Computed values

Q: What does HSE06 on r2SCAN geometries give for a Ga atom (bonded to 5 O; 3.49 Å from the defect) at an O vacancy holding one H (charge +1; as H on metal; the missing O was bonded to 1 In and 2 Ga; nearest metals Ga at 1.9 Å, Ga at 2.1 Å, In at 2.2 Å, Ga at 3.6 Å and Ga at 3.6 Å) in amorphous In-Ga-O with In:Ga = 1:5 (remark: such values missed their lab check; a learned potential made the glass)?
A: The C_Q (e²qQ/h) of ⁷¹Ga is 18.6 MHz.

Task: estimate the HSE06 on r2SCAN geometries result for a Ga atom (bonded to 4 O; 3.31 Å from the defect) at an O vacancy holding one H (charge -1; as H on metal; the missing O was bonded to 3 In; nearest metals In at 1.9 Å, In at 2.0 Å, In at 2.4 Å, In at 3.0 Å and Ga at 3.5 Å) in In-Ga-Zn oxide (amorphous, 3:2:1 metal atomic ratio) (remark: such values missed their lab check; a learned potential made the glass; metals trap two of the electrons, and in HSE06 such forms are almost never as stable as charge +1).
Answer: C_Q (e²qQ/h) of ⁷¹Ga 18.6 MHz

Q: What does LAK on r2SCAN geometries give for a Ga atom (bonded to 4 O; 3.57 Å from the defect) at an O vacancy holding one H (charge +1; as H on metal; the missing O was bonded to 1 Ga and 3 Zn; nearest metals Zn at 1.8 Å, Zn at 1.8 Å, Zn at 2.7 Å, Zn at 2.9 Å and Ga at 2.9 Å) in amorphous In-Ga-Zn oxide (In:Ga:Zn = 1:3:6) (remark: such values missed their lab check; a learned potential made the glass; includes a lasting rearrangement of the glass; the sign means little, as η is near 1)?
A: The C_Q (e²qQ/h) of ⁷¹Ga is 20.2 MHz.

Q: What does HSE06 on r2SCAN geometries give for a Ga atom (with a share of the trapped electrons; neighbours O at 1.87, 1.91 and 1.93 Å; nearest metal In at 2.93 Å; 1.49 Å from the defect) at an O vacancy (charge 0; the missing O was bonded to 1 In and 2 Ga; nearest metals Ga at 1.5 Å, In at 2.1 Å, Ga at 2.1 Å, In at 3.0 Å and In at 3.5 Å) in amorphous In-Ga-O with In:Ga = 2:1 (remark: such values missed their lab check; a learned potential made the glass)?
A: The C_Q (e²qQ/h) of ⁷¹Ga is 20.1 MHz and the asymmetry η_Q of the quadrupole coupling tensor is 0.67.

Q: What does LAK on r2SCAN geometries give for a Ga atom (neighbours O at 1.89, 1.91, 1.92, 1.99 and 2.10 Å; nearest metal Zn at 2.73 Å; 3.94 Å from the defect) at an O vacancy (charge +2; the missing O was bonded to 2 Ga and 1 Zn; nearest metals Ga at 1.9 Å, Ga at 2.0 Å, Zn at 2.0 Å, Zn at 3.2 Å and Ga at 3.3 Å) in amorphous Ga-Zn-O with Ga:Zn = 2:1 (remark: such values missed their lab check; a learned potential made the glass; includes a lasting rearrangement of the glass)?
A: The C_Q (e²qQ/h) of ⁷¹Ga is 24.8 MHz and the asymmetry η_Q of the quadrupole coupling tensor is 0.51.

Q: What does r²SCAN give for a Ga atom (neighbours O at 1.81, 1.84, 1.89 and 1.96 Å; nearest metal Zn at 2.78 Å; 2.93 Å from the defect) at interstitial H (charge +1; as a hydroxyl; nearest metals Ga at 2.4 Å, Zn at 2.5 Å, Zn at 2.6 Å, Zn at 2.8 Å and Ga at 2.9 Å) in amorphous Ga-Zn-O with Ga:Zn = 1:2 (remark: such values missed their lab check; a learned potential made the glass; includes a lasting rearrangement of the glass)?
A: The C_Q (e²qQ/h) of ⁷¹Ga is 36.9 MHz and the asymmetry η_Q of the quadrupole coupling tensor is 0.20.

Q: What does LAK on r2SCAN geometries give for a Ga atom (bonded to 5 O at 1.86 to 2.03 Å) in amorphous In-Ga-O with In:Ga = 3:1 (defect-free, quenched sample 7) (remark: such values missed their lab check; a learned potential made the glass)?
A: The C_Q (e²qQ/h) of ⁷¹Ga is 24.2 MHz.

Task: estimate the LAK on r2SCAN geometries result for a Ga atom (bonded to 4 O; 2.47 Å from the defect) at an O vacancy holding two H (charge +2; as one H on metal and a hydroxyl; the missing O was bonded to 3 Ga; nearest metals Ga at 1.8 Å, Ga at 1.8 Å, Ga at 2.5 Å, Ga at 3.3 Å and Ga at 3.4 Å) in amorphous Ga-Zn-O with Ga:Zn = 5:1 (remark: such values missed their lab check; a learned potential made the glass).
Answer: C_Q (e²qQ/h) of ⁷¹Ga -20.8 MHz

Q: What does r²SCAN give for a Ga atom (bonded to 4 O; 3.16 Å from the defect) at an O vacancy holding one H (charge +1; as H on metal; the missing O was bonded to 2 Ga and 1 Zn; nearest metals Ga at 1.5 Å, Ga at 2.1 Å, Zn at 2.3 Å, Ga at 3.3 Å and Ga at 3.4 Å) in amorphous Ga-Zn oxide (Ga:Zn = 1:1) (remark: such values missed their lab check; a learned potential made the glass)?
A: The C_Q (e²qQ/h) of ⁷¹Ga is 16.3 MHz and the asymmetry η_Q of the quadrupole coupling tensor is 0.39.

Q: What does r²SCAN give for a Ga atom (bonded to 4 O; to 5 O without the defect; 2.35 Å from the defect) at an O vacancy holding two H (charge +2; as one H on metal and a hydroxyl; the missing O was bonded to 2 In and 2 Ga; nearest metals Ga at 1.9 Å, Ga at 2.4 Å, In at 2.5 Å, In at 3.0 Å and In at 3.4 Å) in amorphous In-Ga-Zn oxide (In:Ga:Zn = 2:3:1) (remark: such values missed their lab check; a learned potential made the glass)?
A: The C_Q (e²qQ/h) of ⁷¹Ga is 13.3 MHz and the asymmetry η_Q of the quadrupole coupling tensor is 0.84.

Q: What does r²SCAN give for a Ga atom (bonded to 4 O; 2.67 Å from the defect) at interstitial H (charge -1; as a hydroxyl; nearest metals In at 2.6 Å, Ga at 2.7 Å, In at 2.8 Å, Ga at 2.8 Å and In at 2.8 Å) in amorphous In-Ga-Zn oxide (In:Ga:Zn = 2:2:1) (remark: such values missed their lab check; a learned potential made the glass; metals trap two of the electrons, and in HSE06 such forms are almost never as stable as charge +1; includes a lasting rearrangement of the glass)?
A: The C_Q (e²qQ/h) of ⁷¹Ga is 15.2 MHz and the asymmetry η_Q of the quadrupole coupling tensor is 0.36.

Task: estimate the LAK on r2SCAN geometries result for a Ga atom (bonded to 4 O at 1.80 to 1.87 Å) (the higher in coupling of 2 such) in In-Ga-Zn oxide (amorphous, 1:4:1 metal atomic ratio) (defect-free, quenched sample 6) (remark: such values missed their lab check; a learned potential made the glass).
Answer: C_Q (e²qQ/h) of ⁷¹Ga 18.1 MHz

Q: What does HSE06 on r2SCAN geometries give for a Ga atom (neighbours O at 1.83, 1.94 and 1.95 Å; H at 1.55 Å; nearest metal Ga at 3.09 Å; 1.55 Å from the defect) at interstitial H (charge -1; as H on metal; nearest metals Ga at 1.6 Å, Ga at 1.9 Å, Zn at 3.1 Å, In at 3.1 Å and Ga at 3.4 Å) in In-Ga-Zn oxide (amorphous, 2:1:2 metal atomic ratio) (remark: such values missed their lab check; a learned potential made the glass; usually not the lowest form at this charge; includes a lasting rearrangement of the glass)?
A: The C_Q (e²qQ/h) of ⁷¹Ga is 23.5 MHz and the asymmetry η_Q of the quadrupole coupling tensor is 0.88.

Task: estimate the LAK on r2SCAN geometries result for a Ga atom (bonded to 5 O at 1.84 to 2.03 Å) in In-Ga-Zn oxide (amorphous, 4:1:1 metal atomic ratio) (defect-free, quenched sample 6) (remark: such values missed their lab check; a learned potential made the glass).
Answer: C_Q (e²qQ/h) of ⁷¹Ga -21.1 MHz

Task: estimate the r²SCAN result for a Ga atom (bonded to 4 O; 3.72 Å from the defect) at an O vacancy holding one H (charge +1; as H on metal; the missing O was bonded to 1 Ga and 2 Zn; nearest metals Ga at 1.8 Å, Zn at 2.1 Å, Zn at 2.8 Å, Zn at 3.2 Å and Zn at 3.3 Å) in amorphous In-Ga-Zn oxide (In:Ga:Zn = 1:1:4) (remark: such values missed their lab check; a learned potential made the glass).
Answer: C_Q (e²qQ/h) of ⁷¹Ga 19.9 MHz and asymmetry η_Q of the quadrupole coupling tensor 0.50

Q: What does LAK on r2SCAN geometries give for a Ga atom (bonded to 5 O; 2.92 Å from the defect) at an O vacancy holding one H (charge -1; as H on metal; the missing O was bonded to 3 Ga; nearest metals Ga at 1.5 Å, Ga at 1.7 Å, Ga at 2.0 Å, Ga at 3.1 Å and Ga at 3.3 Å) in amorphous Ga2O3 (a-Ga2O3) (remark: such values missed their lab check; a learned potential made the glass; metals trap two of the electrons)?
A: The C_Q (e²qQ/h) of ⁷¹Ga is -16.5 MHz.

Task: estimate the r2SCAN with semicore states result for a Ga atom (bonded to 4 O at 1.84 to 1.87 Å) in amorphous In-Ga-O with In:Ga = 1:2 (defect-free, quenched sample 7) (remark: such values missed their lab check; a learned potential made the glass).
Answer: C_Q (e²qQ/h) of ⁷¹Ga 13.3 MHz

Task: estimate the r²SCAN result for a Ga atom (bonded to 4 O; 3.26 Å from the defect) at interstitial H (charge -1; as a hydroxyl; nearest metals Ga at 2.4 Å, In at 2.5 Å, In at 2.6 Å, Ga at 3.1 Å and In at 3.2 Å) in amorphous In-Ga oxide (In:Ga = 1:1) (remark: such values missed their lab check; a learned potential made the glass; metals trap two of the electrons, and in HSE06 such forms are almost never as stable as charge +1; includes a lasting rearrangement of the glass).
Answer: C_Q (e²qQ/h) of ⁷¹Ga -18.1 MHz and asymmetry η_Q of the quadrupole coupling tensor 0.62

Q: What does r2SCAN with semicore states give for a Ga atom (bonded to 4 O at 1.85 to 1.91 Å) in In-Ga-Zn oxide (amorphous, 10:1:1 metal atomic ratio) (defect-free, quenched sample 6) (remark: such values missed their lab check; a learned potential made the glass)?
A: The C_Q (e²qQ/h) of ⁷¹Ga is 19.7 MHz.

Q: What does LAK on r2SCAN geometries give for a Ga atom (bonded to 4 O; 3.76 Å from the defect) at an O vacancy holding one H (charge -1; as H on metal; the missing O was bonded to 1 In and 3 Zn; nearest metals Zn at 1.7 Å, Zn at 1.9 Å, In at 2.0 Å, Zn at 2.1 Å and Zn at 3.3 Å) in amorphous In-Ga-Zn oxide (In:Ga:Zn = 3:1:2) (remark: such values missed their lab check; a learned potential made the glass; it may ionize in a larger cell; metals trap two of the electrons, and in HSE06 such forms are almost never as stable as charge +1)?
A: The C_Q (e²qQ/h) of ⁷¹Ga is -7.2 MHz.

Task: estimate the LAK on r2SCAN geometries result for a Ga atom (bonded to 4 O; 3.01 Å from the defect) at an O vacancy with one H 2.5 Å away (charge -1; as H on metal; the missing O was bonded to 4 In; the metals nearest to the vacant site are In at 1.9 Å, In at 2.0 Å, In at 2.5 Å, In at 2.7 Å and Ga at 3.6 Å) in low-density amorphous InGaZnO4 (5.53 g/cm³) (remark: such values missed their lab check; a learned potential made the glass; metals trap two of the electrons, and in HSE06 such forms are almost never as stable as charge +1; includes a lasting rearrangement of the glass).
Answer: C_Q (e²qQ/h) of ⁷¹Ga 11.6 MHz